{"compound": "Mg7Al22O40", "space_group": "#8", "method": "DFT (r2SCAN)", "elastic tensor component C46 [GPa]": -47.0}
{"compound": "Sr9Cu2Zn4O14", "space_group": "#12", "method": "DFT (r2SCAN)", "Fröhlich α (electrons)": 2.30, "electron-polaron binding energy E_b [meV]": 119, "e⁻ polaron eff. mass [m_e]": 0.91, "Fröhlich electron-phonon coupling parameter for holes": 11.0, "effective LO phonon energy ħω_LO [meV]": 50}
{"compound": "barium hydride chloride", "space_group": "#129", "method": "DFT (r2SCAN)", "optical dielectric constant": 3.39, "ε_ionic": 5.18, "refractive index": 1.84, "birefringence δ": 0.013, "reflectance in the transparent region below the gap": 0.088, "electronic polarizability α_e [Å³ per formula unit]": 7.42}
{"compound": "BaCa2P2", "space_group": "#164", "method": "r²SCAN+rVV10", "root-mean-square displacement of barium along the c axis at 298 K [Å]": 0.104, "u_rms,⊥c(Ba, 298 K) [Å]": 0.109, "root-mean-square displacement of calcium along the c axis at 298 K [Å]": 0.105, "u_rms,⊥c(Ca, 298 K) [Å]": 0.103, "root-mean-square displacement of phosphorus along the c axis at 298 K [Å]": 0.104, "u_rms,⊥c(P, 298 K) [Å]": 0.100}